Computed values

1. ZnRuO₄ [P2/c, No. 13]: Meep, on r2SCAN with the gap of HSE06 dense-line contrast of the mask 100 %, best focus (BF) difference between two pitches on the photomask 9.6 nm
2. diamond cubic Sn: Meep, on r2SCAN+rVV10 dense-line contrast of the mask 93.4 %, best focus (BF) difference between two pitches on the photomask 17.9 nm
3. BaMg₅Bi₄ [P-3m1, No. 164]: Meep, on r2SCAN+rVV10 with the gap of HSE06 dense-line contrast of the mask 92.7 %, best focus (BF) difference between two pitches on the photomask 16.4 nm
4. SrLa₅Bi₆ [C2/m, No. 12]: Meep, on r2SCAN+rVV10 dense-line contrast of the mask 92.7 %, best focus (BF) difference between two pitches on the photomask 11.3 nm
5. CrCo3 [P-6m2]: Meep, on r2SCAN dense-line contrast of the mask 93.4 %, best focus (BF) difference between two pitches on the photomask 13.6 nm
6. Sr₂GaIrO₆ [C2/m, No. 12]: Meep, on r2SCAN dense-line contrast of the mask 100 %, best focus (BF) difference between two pitches on the photomask 13.8 nm
7. ZnSnBi₂ [I-42d, No. 122]: Meep, on r2SCAN+rVV10 dense-line contrast of the mask 93.0 %, best focus (BF) difference between two pitches on the photomask 15.5 nm
8. Ba4Sn2Bi5 [P2/m]: Meep, on r2SCAN+rVV10 dense-line contrast of the mask 93.8 %, best focus (BF) difference between two pitches on the photomask 13.0 nm